Relaxed structures from a DFT study of the reaction Co(tmeda)Cl2* → CoCl2* + tmeda* on Si-terminated CoSi2(111) precovered with 6.1 I per nm²

They can include metastable forms and reference structures, such as a clean host or a free molecule. Learned potentials proposed many of the starting structures, and made any amorphous part.

A slab (Co48I9Si96), relaxed in rev-vdW-DF2 with the first 72 atoms held:
153
Lattice="13.1029 0 0 -6.5515 11.3475 0 0 0 32.5" pbc="T T F"
Si 4.368 0 6
Si 10.919 0 6
Si 1.092 1.891 6
Si 7.643 1.891 6
Si -2.184 3.783 6
Si 4.368 3.783 6
Si 1.092 5.674 6
Si 7.643 5.674 6
Si -2.184 7.565 6
Si 4.368 7.565 6
Si -5.46 9.456 6
Si 1.092 9.456 6
Co 2.184 0 6.772
Co 8.735 0 6.772
Co -1.092 1.891 6.772
Co 5.46 1.891 6.772
Co 2.184 3.783 6.772
Co 8.735 3.783 6.772
Co -1.092 5.674 6.772
Co 5.459 5.674 6.772
Co -4.368 7.565 6.772
Co 2.184 7.565 6.772
Co -1.092 9.456 6.772
Co 5.459 9.456 6.772
Si 0 0 7.544
Si 6.551 0 7.544
Si 3.276 1.891 7.544
Si 9.827 1.891 7.544
Si 0 3.783 7.544
Si 6.551 3.783 7.544
Si -3.276 5.674 7.544
Si 3.276 5.674 7.544
Si 0 7.565 7.544
Si 6.551 7.565 7.544
Si -3.276 9.456 7.544
Si 3.276 9.456 7.544
Si 2.184 0 9.088
Si 8.735 0 9.088
Si -1.092 1.891 9.088
Si 5.46 1.891 9.088
Si 2.184 3.783 9.088
Si 8.735 3.783 9.088
Si -1.092 5.674 9.088
Si 5.459 5.674 9.088
Si -4.368 7.565 9.088
Si 2.184 7.565 9.088
Si -1.092 9.456 9.088
Si 5.459 9.456 9.088
Co 0 0 9.861
Co 6.551 0 9.861
Co 3.276 1.891 9.861
Co 9.827 1.891 9.861
Co 0 3.783 9.861
Co 6.551 3.783 9.861
Co -3.276 5.674 9.861
Co 3.276 5.674 9.861
Co 0 7.565 9.861
Co 6.551 7.565 9.861
Co -3.276 9.456 9.861
Co 3.276 9.456 9.861
Si 4.368 0 10.633
Si 10.919 0 10.633
Si 1.092 1.891 10.633
Si 7.643 1.891 10.633
Si -2.184 3.783 10.633
Si 4.368 3.783 10.633
Si 1.092 5.674 10.633
Si 7.643 5.674 10.633
Si -2.184 7.565 10.633
Si 4.368 7.565 10.633
Si -5.46 9.456 10.633
Si 1.092 9.456 10.633
Si 6.553 -0.001 12.177
Si 3.261 1.877 12.166
Si 9.845 1.897 12.171
Si 0.002 3.79 12.174
Si 6.575 3.792 12.165
Si -3.251 5.678 12.168
Si 3.268 5.691 12.167
Si -0.003 7.578 12.171
Si 6.547 7.57 12.174
Si -3.287 9.444 12.172
Si 3.266 9.468 12.171
Si 6.537 11.33 12.17
Co 1.074 1.873 12.942
Co 7.66 1.901 12.944
Co 4.373 3.78 12.874
Co 7.673 5.684 12.94
Co -2.196 11.339 12.946
Co 10.915 0.001 12.987
Co -2.169 3.79 12.986
Co 1.089 5.695 12.958
Co -2.181 7.568 12.988
Co 4.353 7.581 12.957
Co 7.632 9.45 12.987
Co 1.09 9.46 12.99
Si 2.189 3.778 13.644
Si 5.465 5.671 13.643
Si 8.728 0.013 13.721
Si 5.463 1.89 13.659
Si 12.011 1.89 13.733
Si 8.75 3.79 13.713
Si -1.075 5.683 13.74
Si -4.365 7.567 13.734
Si 2.182 7.571 13.746
Si 5.444 9.448 13.738
Si -1.098 9.47 13.722
Si -4.379 11.34 13.713
Si 4.372 3.764 15.119
Si 4.332 0.029 15.216
Si 1.097 1.873 15.211
Si 7.626 1.931 15.214
Si 1.139 5.644 15.234
Si 7.648 5.656 15.209
Si 4.36 7.505 15.233
Si -2.148 3.782 15.258
Si -2.168 7.553 15.258
Si 1.089 9.448 15.265
Si 7.617 9.421 15.259
Si 4.359 11.324 15.257
Co 2.204 3.747 15.941
Co 5.472 5.634 15.938
Co 5.448 1.9 15.988
Co 2.142 0.026 16.076
Co 8.699 0.033 16.084
Co 11.976 1.917 16.115
Co 8.724 3.825 16.075
Co -1.071 5.689 16.119
Co 2.199 7.527 16.144
Co -4.382 7.601 16.115
Co 5.425 9.443 16.118
Co -1.113 9.496 16.084
Si 9.791 1.915 16.54
Si -3.288 9.495 16.539
Si 6.493 0.087 16.559
Si 3.314 1.967 16.623
Si 0.104 3.765 16.599
Si 6.457 3.784 16.62
Si 3.356 5.528 16.64
Si -3.268 5.687 16.552
Si 6.506 7.465 16.595
Si 0.016 7.582 16.577
Si 3.243 9.447 16.575
Si 6.527 11.344 16.55
I -0.678 1.333 18.694
I 8.743 3.153 18.685
I -0.764 5.033 18.715
I 8.995 6.919 18.694
I 5.831 8.839 18.714
I -0.754 8.896 18.701
I 2.485 10.765 18.701
I -3.844 11.016 18.684
I 2.602 6.818 18.752
